First-principles data

- MoNbSSe5W (#8): r2SCAN+D3(BJ) mean distance from Mo to its 6 nearest neighbours 2.534 Å, mean distance from W to its 6 nearest neighbours 2.512 Å
- F8MoO8W3 (#44): r2SCAN+rVV10 mean distance from Mo to its 6 nearest neighbours 1.912 Å
- Mo2S3Se5Ta2 (#8): r2SCAN+D3(BJ) mean distance from Mo to its 6 nearest neighbours 2.509 Å
- CrMo2WZr2 (#12): r2SCAN mean distance from Mo to its 6 nearest neighbours 2.655 Å, mean distance from Cr to its 6 nearest neighbours 2.626 Å
- MgMoSe4 (#13): r2SCAN mean distance from Mo to its 6 nearest neighbours 2.519 Å